When unstrained HgO (Pnma) is measured, the band gap is 2.15 eV (300 K). Calculations on montroydite (HgO) [Pnma] (-2.4% biaxial strain in the (010) plane) with HSE06+D3 yield a calculated band gap of 2.79 eV.